Computed values

Task: estimate the GGA-PBEsol result for Hf2TaMoC4 (I4/mmm).
Answer: E_f -0.7 eV per atom

Q: What does r2SCAN+D4 give for AuCNO (#63)?
A: The E_f is 0.4 eV per atom.

Task: estimate the MACE-MPA-0+D3(BJ) (machine-learned potential) result for HfLaO6Ta (#102).
Answer: E_f -3.5 eV per atom

Q: What does GGA-PBEsol give for SSe2TeZn4 (#25)?
A: The E_f is -0.6 eV per atom.

Task: estimate the GGA-PBEsol result for HfO4Sn2 (#135).
Answer: E_f -2.2 eV per atom

Task: estimate the r2SCAN+SOC result for CdPbSnTe3 (#156).
Answer: E_f -0.3 eV per atom

Q: What does LAK give for Zn2CdHgSe4 (I-42m) (remark: doubtful: it includes the strain energy of another functional's geometry)?
A: The E_f is -0.7 eV per atom.

Task: estimate the GGA-PBEsol result for Mo3Nb4Pt (#47).
Answer: E_f -0.2 eV per atom

Task: estimate the PET-OMAD-S (machine-learned potential) result for C3Ta4V2 (#156).
Answer: E_f -0.6 eV per atom

Q: What does WC give for In4SSeSn2 (#82) (remark: doubtful: it includes the strain energy of another functional's geometry)?
A: The E_f is -0.2 eV per atom.

Task: estimate the PET-OMAD-S+D3(BJ) (machine-learned potential) result for BeZnCd4S6 (Cm).
Answer: E_f -0.8 eV per atom

Task: estimate the SevenNet-0 (machine-learned potential) result for KSeO2H (P21/m).
Answer: E_f -0.9 eV per atom

Q: What does GAM give for NbTiZn6 (#123)?
A: The E_f is -0.1 eV per atom.

Q: What does AM05 give for Ge8PbSi3 (#1) (remark: doubtful: it includes the strain energy of another functional's geometry)?
A: The E_f is 0.1 eV per atom.

Task: estimate the DFT-LDA result for CuMgTe2 (#38).
Answer: E_f -0.3 eV per atom

Q: What does HSE give for PdPt3 (#139)?
A: The E_f is 0.0 eV per atom.